Fe3Co4Ir in P4/mmm was studied in DFT (r2SCAN), where its Bader partial charge averaged over Fe sites equals 0.36 e, its Bader partial charge averaged over Co sites equals -0.02 e and its Bader partial charge averaged over Ir sites equals -0.98 e. Within r2SCAN+U+rVV10, CrBiRbCl6 in No. 5 is found to have a Bader partial charge averaged over Rb sites of 0.89 e, a Bader partial charge averaged over Bi sites of 1.76 e, a Bader partial charge averaged over Cr sites of 1.40 e and a Bader partial charge averaged over Cl sites of -0.67 e. Within DFT (r2SCAN), MoCr2Si6 in C222 is found to have a Bader partial charge averaged over Mo sites of 0.08 e, a Bader partial charge averaged over Cr sites of 0.47 e and a Bader partial charge averaged over Si sites of -0.17 e. Within DFT (r2SCAN), Sc2BaS4 in No. 63 is found to have a Bader partial charge averaged over Ba sites of 1.47 e, a Bader partial charge averaged over Sc sites of 1.89 e and a Bader partial charge averaged over S sites of -1.31 e. MoCl4 (molybdenum tetrachloride) in No. 162 was studied in r2SCAN+U+rVV10, where its Bader partial charge averaged over Mo sites equals 1.96 e and its Bader partial charge averaged over Cl sites equals -0.49 e. Sc2O2Se in P-3m1 was studied in DFT (r2SCAN), where its Bader partial charge averaged over Sc sites equals 2.00 e, its Bader partial charge averaged over O sites equals -1.37 e and its Bader partial charge averaged over Se sites equals -1.26 e. CdCeCsSe3 in No. 63 was studied in r2SCAN+rVV10, where its Bader partial charge averaged over Cs sites equals 0.81 e, its Bader partial charge averaged over Ce sites equals 1.80 e, its Bader partial charge averaged over Cd sites equals 0.65 e and its Bader partial charge averaged over Se sites equals -1.09 e. AcLaLi2F8 in No. 82 was studied in DFT (r2SCAN), where its Bader partial charge averaged over Li sites equals 0.92 e, its Bader partial charge averaged over La sites equals 2.38 e, its Bader partial charge averaged over Ac sites equals 2.49 e and its Bader partial charge averaged over F sites equals -0.84 e. Ba3Si4P6 in No. 11 was studied in DFT (r2SCAN), where its Bader partial charge averaged over Ba sites equals 1.40 e, its Bader partial charge averaged over Si sites equals 1.50 e and its Bader partial charge averaged over P sites equals -1.70 e. Within DFT (r2SCAN), NiMnLaGe2 in No. 119 is found to have a Bader partial charge averaged over La sites of 1.51 e, a Bader partial charge averaged over Mn sites of 0.51 e, a Bader partial charge averaged over Ni sites of -0.33 e and a Bader partial charge averaged over Ge sites of -0.85 e. Within r2SCAN+U, CoNa4PoO6 in No. 13 is found to have a Bader partial charge averaged over Na sites of 0.87 e, a Bader partial charge averaged over Co sites of 1.37 e, a Bader partial charge averaged over Po sites of 2.88 e and a Bader partial charge averaged over O sites of -1.29 e. V3Nb5S20 in No. 8 was studied in r2SCAN+rVV10, where its Bader partial charge averaged over Nb sites equals 1.88 e, its Bader partial charge averaged over V sites equals 1.51 e and its Bader partial charge averaged over S sites equals -0.70 e. NiH4I2O10·6H2O in No. 14 was studied in r2SCAN+rVV10, where its Bader partial charge averaged over Ni sites equals 1.39 e, its Bader partial charge averaged over H sites equals 0.64 e, its Bader partial charge averaged over I sites equals 3.61 e and its Bader partial charge averaged over O sites equals -1.18 e. GaCo2Gd6 in No. 71 was studied in DFT (r2SCAN), where its Bader partial charge averaged over Gd sites equals 0.88 e, its Bader partial charge averaged over Co sites equals -1.66 e and its Bader partial charge averaged over Ga sites equals -1.95 e. ZrAu6In in Pmm2 was studied in DFT (r2SCAN), where its Bader partial charge averaged over Zr sites equals 1.86 e, its Bader partial charge averaged over Au sites equals -0.48 e and its Bader partial charge averaged over In sites equals 1.00 e. Within DFT (r2SCAN), In2Au5 in No. 15 is found to have a Bader partial charge averaged over Au sites of -0.35 e and a Bader partial charge averaged over In sites of 0.89 e.